Simulation summary

KNbMoO6 (P41) was studied in r²SCAN+rVV10, where its formation energy equals -2.5 eV atom⁻¹.

MnCo2Cu2Be2Ga (No. 123) was studied in r2SCAN, where its bulk elastic modulus equals 160 GPa.

Within r2SCAN, ZnAl3O5 (No. 14) is found to have a density of 4.55 g/cc, a formation energy ΔEcp relative to the most competing phases of 60 meV atom⁻¹ and an atomization energy per atom of 5.84 eV atom⁻¹.

Y2Si5 (P4/mmm) was studied in r2SCAN, where its magnetic moment per atom equals 0.0 μB/atom.